First-principles data

Calculations on the monoclinic La2Ti2O7(110) surface (C2/m, #12) (17.3-Å-thick slab) with HISS yield an ionisation energy of 7.72 eV.
In the lab, CdSe (wurtzite, P63mc) shows an ionisation energy of 6.62 eV ((110) face, photothreshold). Calculations on the zincblende CdSe(110) surface (6.5-Å-thick slab) with PBE0@PBE yield an ionisation energy of 6.59 eV.
Calculations on the orthorhombic BaCaZnP2(100) surface (Cmc2_1, #36) (6.3-Å-thick slab) with r2SCAN meta-GGA yield an ionisation energy of 3.50 eV.
Calculations on the trigonal BaMnP2Se8(10-10) surface (P-3, #147) (10.5-Å-thick slab) with DFT (PBEsol) yield an ionisation energy of 5.47 eV.
With DFT (PBEsol), we obtain for the (001) surface of ZrSi2O6 (C2/c) (10.2 Å film) an ionisation energy of 6.67 eV.
With HISS, we obtain for the tetragonal Ca4FeO5(001) surface (I4/m, #87) (9.4-Å-thick slab) (remark: doubtful: this k-mesh is coarse for a metal) an ionisation energy of 4.20 eV.
Calculations on a nanosheet of monoclinic SnGeS2Se2 (Cm, #8) (4L) with PBEsol+D3(BJ) (remark: doubtful) yield an ionisation energy of 5.49 eV.
As measured, In2O3 (Ia-3) has an ionisation energy of 8.15 eV. With DFT-LDA, we obtain for the monoclinic In2O3(001) surface (C2/m, #12) (6.6-Å-thick slab) an ionisation energy of 6.89 eV.